Formula & Space group & System & Method & Remark & Result & measured \\
\hline
Pt$_2$B & P6$_3$/mmc & tantalum-for-platinum substitution (Ta$_{\mathrm{Pt}}$), 1-in-16 replacement & r2SCAN+SOC & - & substitution energy E$_{sub}$ -0.52 eV & - \\
(10$\bar{1}$0)-oriented Zn$_2$Al$_7$ surface & P$\bar{3}$1m & d$_{slab}$ = 8.5 Å & r2SCAN+D3(BJ) & - & surface energy σ 1.19 J m-2 & - \\
BeZnSiGeAs4 & I-4 & - & DFT (r2SCAN) & - & ΔE$_f$ -0.26 eV atom⁻¹ & - \\
NbMo5Ir2 & P-4m2 & Ti substituting for Mo (site 1 of 2), 1 in 20 & r2SCAN+rVV10 & - & density of electronic states g(E) within roughly 0.4 eV on either side of the Fermi level 0.953 states/eV per atom & - \\
(10$\bar{1}$1)-oriented In$_2$Te$_3$ surface & R$\bar{3}$c & d$_{slab}$ = 9.2 Å & hybrid DFT (HSE06) & - & calculated E$_g$ 0.98 eV & bulk In2Te3 (F-43m): band gap 1.0 eV (298 K) \\
(100)-oriented CoPtCu$_2$ surface & I4/mmm & d$_{slab}$ = 7.3 Å & DFT (r2SCAN) & - & total magnetic moment per atom 0.56 μ_B/atom & - \\
CsTlTeSe$_2$ & C2/m & - & MACE-MPA-0+D3(BJ) (machine-learned potential) & - & volume per atom 36.6 A^3/atom & - \\
TiNb & - & slab model of the (110) surface, approximately 10 Å thick & HSE12s & - & calculated E$_g$ 0.00 eV & - \\
Ba2MgSeO6 & Fm-3m & (110) surface, 5.6 Å film & hybrid DFT (HSE06) & - & calculated lowest direct bandgap 2.982 eV & - \\
MgScRhPd & - & slab model of the (110) surface, t ≈ 11 Å, outermost Mg atoms replaced with Ag & v2-sregTM & - & density of electronic states g(E) within roughly 0.2 eV on either side of the Fermi level 0.408 states/eV per atom & - \\
Ir$_2$HgO$_6$ & P$\bar{3}$1m & neutral interstitial iridium (Ir$_{\mathrm{i}}$), 27-atom supercell & DFT-LDA & - & density of electronic states g(E) within roughly 0.4 eV on either side of the Fermi level 0.621 states/eV per atom; total magnetic moment per cell 0.002 Bohr magnetons; highest spin magnetic moment among all atomic sites 0.000 Bohr magnetons & - \\
TiV$_3$C$_2$P$_2$ & P3m1 & - & HSEsol & - & density of electronic states g(E) within roughly 0.2 eV on either side of the Fermi level 0.282 states/eV per atom & - \\
(110)-oriented SrIn$_2$I$_4$ surface & C2/m & d$_{slab}$ = 13.3 Å & r2SCAN-L & - & calculated E$_g$ 2.83 eV & - \\
Sc3P & Pnma & - & r2SCAN+rVV10 & - & density of electronic states g(E) within roughly 0.4 eV on either side of the Fermi level 0.894 states/eV per atom & - \\
zinc-blende MgSe & F$\bar{4}$3m & manganese-for-magnesium substitution (Mn$_{\mathrm{Mg}}$), 1-in-27 replacement & r2SCAN+rVV10 & - & calculated largest spacing between adjacent energy levels near the Fermi level 2.866 eV; calculated E$_{LUMO}$ − E$_{HOMO}$ 2.866 eV & undoped MgSe (zinc blende, F-43m): band gap 4.05 eV (300 K) \\
(10$\bar{1}$0)-oriented Mg$_2$HfPt$_3$ surface & P$\bar{3}$m1 & d$_{slab}$ = 3.9 Å & mBEEF & doubtful & density of electronic states g(E) within roughly 0.2 eV on either side of the Fermi level 0.240 states/eV per atom & - \\
TaNb3Al12 & P2/m & - & r2SCAN-L & - & density of electronic states g(E) within roughly 0.4 eV on either side of the Fermi level 0.172 states/eV per atom & - \\
(100)-oriented Hf$_2$Zn$_2$Ga surface & Cmmm & d$_{slab}$ = 10.5 Å & DFT (PBEsol) & - & surface energy σ 1.99 J m-2 & - \\
(11$\bar{2}$0)-oriented Mg$_2$Cd$_2$Se$_3$Te surface & R3m & d$_{slab}$ = 10.8 Å & DFT (PBEsol) & - & EA 3.99 eV & - \\
Pb$_6$HfO$_8$ & Fm$\bar{3}$m & - & DFT (PBEsol) & - & ΔE$_f$ -1.50 eV atom⁻¹ & - \\
CsMg$_2$Cd$_2$As$_3$ & Pmmm & gallium-for-cadmium substitution (Ga$_{\mathrm{Cd}}$), 1-in-8 replacement & hybrid DFT (HSE06) & - & calculated largest spacing between adjacent energy levels near the Fermi level 0.756 eV; calculated E$_{LUMO}$ − E$_{HOMO}$ 0.000 eV & - \\
Sn$_3$Ge$_2$Se$_{10}$ & P$\bar{3}$m1 & neutral germanium antisite on the selenium site (Ge$_{\mathrm{Se}}$) (site 5 of 5), 45-atom supercell & DFT-LDA & - & density of electronic states g(E) within roughly 0.4 eV on either side of the Fermi level 0.315 states/eV per atom & - \\
KAsS$_3$ & P1 & selenium-for-sulfur substitution (Se$_{\mathrm{S}}$) (2-fold site), 1-in-18 replacement & DFT (PBEsol) & - & substitution energy E$_{sub}$ 0.15 eV & - \\
ScTe & P6$_3$/mmc & - & r2SCAN+SOC & - & density of electronic states g(E) within roughly 0.4 eV on either side of the Fermi level 0.658 states/eV per atom & - \\